CdAlPSe (R3m); r2SCAN; G-modulus: 31 GPa; E: 80 GPa